Formula, Space group, Method, Bulk modulus [GPa]
CrPt3Si4, R3, PET-OMat-S (machine-learned potential), 187